First-principles data

According to r²SCAN, BaSr5Mg6 (Cmmm) has a nearest-neighbour Sr–Mg distance of 3.60 angstrom and a nearest-neighbour Ba–Mg distance of 3.69 angstrom. According to r2SCAN+rVV10, RuBr2F6 (P-1) has a nearest-neighbour Ru–F distance of 1.84 angstrom and a shortest Br–Br bond length of 2.23 angstrom.